First-principles data

r2SCAN predicts that barium orthogermanate (P2_1/c) (remark: doubtful) has an orientationally averaged effective hole mass (harmonic average) of 2.481 m_0.